Computed values

Formula  Symmetry  System  Method  Remark  Result
PtRuZrSc  F-43m  -1% biaxial strain in the (001) plane  HSE06  -  volume 18 Å³ per atom
Mo6B3C  Amm2  -1.5% biaxial strain in the (001) plane, other dimensions held  r2SCAN  -  density of states within about 0.2 eV of the Fermi level 0.457 states/eV per atom
ZnCd₄S₅  R3m  -  PBEsol  doubtful  mean electronic relative permittivity 6.393; long-wavelength refractive index (mean over directions) 2.528
TaAu₃SSe₃  R3m  -  MACE-MPA-0+D3(BJ) (machine-learned potential)  -  energy of formation -0.3 eV per atom